Computed values

Q: What does DFT-r2SCAN give for the (001) surface of Mg2GeS4 (I-4) (remark: perhaps lowered by a distortion)?
A: The E_surf is 0.63 J/m2.

Task: estimate the DFT-r2SCAN result for a (210)-oriented surface of ZnYb2Se4 (Fd-3m).
Answer: E_surf 0.54 J/m2

Q: What does r2SCAN+rVV10 give for a (40-1)-oriented surface of Y6C2N (C2/m)?
A: The E_surf is 1.17 J/m2.

Task: estimate the DFT-r2SCAN result for a (102)-oriented surface of Ga2ZnGeN4 (I-42m).
Answer: E_surf 2.03 J/m2